Calculated properties

## β-Si3N4(0001) with 6.0 NH2 and 6.0 NH per nm², band of the Si-N stretch of NH2 bonded to Si (mixed with the motion of the slab's own bonds; the higher in wavenumber of 2 such; 2 modes per cell) at the reacting site after the step N-HfCl(NH2)2* + NH3 → N-Hf(NH2)3* + HCl (earlier: HfCl4 binds at N-H and loses Cl as HCl, then NH3 replaces the grafted group's Cl with NH2, releasing HCl (twice)), 1.5 nm² cell
PBEsol results
remark: not checked against measurements; the product may have lower forms; less sure, as it couples to atoms that were held; rough, from few k-points
infrared band strength per cell, summed over the two in-plane axes: 180 km/mol